First-principles data

compound; space group; theory; mean electron effective mass [m_e]
cubic boron monoarsenide; F4̄3m; r2SCAN; 0.29